Calculated properties

1. (V_S + 2F) defect near the interface of amorphous HfO₂ with a MoS₂ monolayer, located in the single layer of MoS₂, 1.5 Å off interface #1: HSE06+D3(BJ) (remark: one site in one model; this method missed its lab check) isotropic Mo-95 hyperfine coupling of the atom with the most spin (charge state -3) 47.3 MHz